DFT results

Mo2IrB2 (Pnnm); G₀W₀@r2SCAN; G0W0 electron lifetime at 2 eV: 6.0 fs; single-shot GW inelastic MFP of excited electrons at 2 eV: 1.4 nm; single-shot GW inelastic MFP of excited electrons at 5 eV: 0.6 nm; inelastic lifetime τ of 2 eV holes in the G0W0 approximation: 7.0 fs; hot-hole inelastic mean free path λh at 2 eV from one-shot GW: 1.9 nm
BaZnOSe (Cmcm); DFT-r2SCAN; G: 35 GPa; tensile modulus: 88 GPa
Ca3TmRh8 (R3m), (0001) surface; DFT-r2SCAN; surface energy per unit area: 1.5 J/m2
La2InN (Cmcm), (130) facet; DFT-PBEsol; surface energy per unit area: 0.9 J/m2
stannite CuZn2GaSe4 (I-42m); a photodiode's simulation (drift-diffusion, with HSE06's gap and carriers and r2SCAN's spectrum); bandwidth-efficiency product: 0.00 GHz; QE (λ = 980 nm): 0.00 %
Ca2BiMnO6 (P21/c); DFT-r2SCAN; G: 73 GPa; tensile modulus: 188 GPa
Sr3Sc2Ge3O12 garnet, (211) facet; DFT-r2SCAN; surface energy per unit area: 1.7 J/m2
Sr2CaSbO6 (P21/c); DFT-r2SCAN; G: 54 GPa; tensile modulus: 140 GPa
Fe5Ge2B (I4/mcm), (112) facet; DFT-r2SCAN; surface energy per unit area: 1.3 J/m2
CsCl-type CsAu (Pm-3m), (221) surface; DFT-r2SCAN; surface energy per unit area: 0.2 J/m2
CdSb4Te7 (P-3m1); HSE06+D3; calculated Eg^dir: 0.30 eV; crystallographic density Dx: 6.94 g/cm³; energy relative to competing phases: 9 meV/atom
double perovskite Ca2ScSbO6, (010) facet; DFT-r2SCAN; surface energy per unit area: 1.5 J/m2
SrPd3O6 (Cmmm); DFT-r2SCAN (remark: without scattering by electrons); a-axis lattice thermal conductivity at 300 K (r2SCAN, phonon BTE): 35.57 W/m-K; κL along b at 300 K (r2SCAN, phonon BTE): 33.54 W/m-K; κL,c(300 K) from DFT (r2SCAN) + phonon BTE: 36.87 W/m-K; Tr(κL)/3 of the isotopically pure material at 300 K (BTE, r2SCAN functional): 36.68 W/m-K; r2SCAN Boltzmann-transport lattice thermal conductivity κl along the best-conducting direction at 300 K: 36.87 W/m-K
Y3SnN (Pm-3m); DFT-r2SCAN; G: 65 GPa; tensile modulus: 158 GPa
Rh2SnSi (Pmmn); G₀W₀@r2SCAN; G0W0 electron lifetime at 2 eV: 11.8 fs; single-shot GW inelastic MFP of excited electrons at 2 eV: 8.0 nm; single-shot GW inelastic MFP of excited electrons at 5 eV: 1.8 nm; inelastic lifetime τ of 2 eV holes in the G0W0 approximation: 9.8 fs; hot-hole inelastic mean free path λh at 2 eV from one-shot GW: 2.3 nm
Sr4Cu2O7 (P21/c); Boltzmann equation in r2SCAN+U; proportion of κ_lat due to intermode phonon tunnelling at 300 K (Boltzmann transport, r²SCAN+U): 10.40 %; r2SCAN+U Boltzmann-transport phonon thermal conductivity anisotropy factor (highest/lowest direction) at T = 300 K: 1.34; lattice thermal conductivity along the least conductive direction at 300 K (BTE, r2SCAN+U): 3.31 W/m-K; r2SCAN+U BTE mode-averaged phonon linewidth normalized by frequency at 300 K: 2.88 %; orientation-averaged phonon thermal conductivity at T = 300 K from r²SCAN+U Boltzmann transport calculations: 3.77 W/m-K
GeSi7 (P-43m); r2SCAN, quasi-harmonic to first order; direction-averaged linear expansion coefficient αL(300 K) computed with the r2SCAN functional: 3.37 ×10⁻⁶ K⁻¹; mean linear CTE (300–1000 K, r2SCAN): 4.4 ×10⁻⁶ K⁻¹; mode-averaged Grüneisen parameter at 300 K calculated with the r²SCAN functional: 0.57; r2SCAN thermal pressure coefficient at 300 K: 0.93 MPa/K
orthorhombic Cu2CdGeS4, temperature: 300, carriers: holes, doping: 19; DFT-r2SCAN; p-type power factor anisotropy at 300 K (AMSET, best-axis peak over worst-axis value at the same doping): 1.9; dimensionless figure of merit at 300 K, optimized over hole concentration, for an assumed phonon thermal conductivity: 0.15; deformation potential E_def of the valence band: 1.7 eV; electronic contribution to the dielectric constant as entered in AMSET: 7.9; ε_static as supplied to AMSET: 10.3; effective polar phonon energy: 30 meV
In2TeSe4 (I4/m); an independent-particle absorption spectrum (r2SCAN, shifted to HSE06's gap); calculated absorption onset offset E_onset − Eg: 0.16 eV; optical anisotropy Δn (589 nm): 1.074; refractive index n (λ = 589 nm): 3.71
Ge2Te3 (P-31m); HSE06+D3; fraction of the scattering of heat-carrying phonons arising from four-phonon (4ph) processes in an HSE06 Boltzmann transport calculation at 300 K: 6.0 %; thermal-conductivity-weighted median phonon mean free path at 300 K from HSE06 BTE calculations: 22.8 nm
SrP3 (C2/m), (011) facet; DFT-r2SCAN; surface energy per unit area: 0.6 J/m2
ZnMnSnO4 (P4122), temperature: 300; Boltzmann equation in r2SCAN+U; r2SCAN+U BTE mode-averaged phonon linewidth normalized by frequency at 300 K: 1.83 %; proportion of κ_lat due to intermode phonon tunnelling at 300 K (Boltzmann transport, r²SCAN+U): 4.04 %
defect chalcopyrite CdGa2Se4; DFT-r2SCAN; G: 21 GPa; tensile modulus: 53 GPa
MgV3O8 (P21/c); r2SCAN+U; bulk modulus K: 104 GPa